| compound | symmetry | system | functional | result |
|---|---|---|---|---|
| Fr2NaTlF6 | Fm-3m | O substituting for F, 4.17% O | PBEsol | net spin magnetization integrated over the cell 1 μ_B; highest spin moment of any atom 0.861 μ_B |
| GaInS₂Se | Cmc2₁, orthorhombic | two-dimensional (2D) nanosheet, 1-layer-thick film | HSEsol | calculated minimum direct energy gap 2.997 eV |
| MgAs3P | Pc | - | PBEsol | polycrystalline shear modulus in the Voigt-Reuss-Hill approximation 28.10 GPa; isotropic Young's modulus in the Voigt–Reuss–Hill (VRH) scheme 71.23 GPa; frequency of the highest optical mode at Γ in the computed cell 373.4 cm-1; enthalpy of mixing ΔH_mix from the P21/c end members MgP₄ and MgAs₄ 21.77 meV atom⁻¹; Hill-averaged Poisson ratio 0.267; isotropic aggregate V_P 4.588 km/s |
| Co₅NbSc₄ | P4/mmm, tetragonal | - | PET-OMat-S (machine-learned potential) | heat of formation -0.30 eV per atom |